Simulation summary

magnesium metagermanate (MgGeO$_3$) in No. 155, neutral germanium vacancy defect (Vac$_\text{Ge}$), 40-atom supercell | PBE | net spin moment of the cell 4 μB | largest spin moment on one atom 0.625 μB
CuAu-ordered InGaP$_2$ | PBE | lattice constant a 4.042 Å | lattice constant c 5.765 Å